When a Ga vacancy near the interface of pseudomorphic Al0.5Ga0.5N on GaN(0001) (6.2 Å into the GaN from interface 1, the Ga face, (0001), of GaN against Al0.5Ga0.5N, at a site bonded to 4 N, Fermi level at the VBM of GaN, against α-Ga) is calculated with HSE06 (remark: one site in one model; a broken-symmetry spin state; a hybrid's energy for a metal is a doubtful reference; not checked against measurements), the ΔH_f (q = +1) is 7.14 eV.